Computed values

| Formula | Symmetry | Theory | Result |
|---|---|---|---|
| Mo3Nb4Ta4 | C2/m | DFT (r2SCAN) | C44 67.6 GPa; C55 71.1 GPa; C66 50.8 GPa; C15 4.4 GPa; C25 -10.6 GPa; C35 6.3 GPa |
| Cr3(PO4)2 (chromium(II) orthophosphate) | P-1 | r2SCAN+U | C24 10.5 GPa; C25 14.4 GPa; C26 -44.4 GPa; C34 41.1 GPa; C35 27.1 GPa; C36 -9.9 GPa |
| AgBiSCl2 | Cmcm | DFT (r2SCAN) | C11 61.5 GPa; C12 27.6 GPa; C13 34.5 GPa; C22 45.3 GPa; C23 36.6 GPa; C33 105 GPa |
| SrSc2O4 | C2/c | DFT (r2SCAN) | C44 42.5 GPa; C55 64.4 GPa; C66 74.4 GPa; C15 -4.1 GPa; C25 -2.6 GPa; C35 -2.1 GPa |
| TiSn9O20 | C2/m | DFT (r2SCAN) | C11 409 GPa; C12 123 GPa; C13 180 GPa; C22 427 GPa; C23 41.6 GPa; C33 399 GPa |
| C14H20CuN4O12Zn | P-1 | r2SCAN+rVV10 | C11 25.9 GPa; C12 20.8 GPa; C13 21.1 GPa; C22 68.4 GPa; C23 11.4 GPa; C33 45.6 GPa |
| FeHfP | Pnma | DFT (r2SCAN) | C11 320 GPa; C12 146 GPa; C13 80.2 GPa; C22 294 GPa; C23 115 GPa; C33 261 GPa |
| AgCrZrS4 | Imma | DFT (r2SCAN) | C44 30.2 GPa; C55 34.6 GPa; C66 17.5 GPa |